DFT results

* interstitial S beneath the Ni-terminated (100) surface of δ-Ni2Si, axes b < a < c, 1.9 S atoms/nm², most stable site up to 2.15 Å deep: RPBE on rescaled rev-vdW-DF2 geometries (remark: the same calculation in rev-vdW-DF2 missed its lab check on pure metals; a host atom moved far off its site) energy relative to the S adatom 2.65 eV